DFT results

We ran r2SCAN with HSE06 band edges on a V(O) center in monoclinic Zn4O(AsO4)2 [P21/c] (Wyckoff position 4e (0.49, 0.17, 0.01), at the chemical potential limit most favorable to the defect) (remark: further charges may be stable) and found that its E_f(q = +2, E_F = E_VBM) is -3.07 eV, its E_f(q = +1, E_F = E_VBM) is 0.04 eV and its E_f(q = 0, E_F = E_VBM) is 2.24 eV.
We ran r2SCAN with HSE06 band edges on a Eu(Hg) center in tetragonal AgCuHgSiS4 [I-4] (at the defect's most favorable μ limit) and found that its E_f(q = +1, E_F = E_VBM) is -0.13 eV, its E_f(q = 0, E_F = E_VBM) is 0.58 eV and its E_f(q = -1, E_F = E_VBM) is 2.44 eV.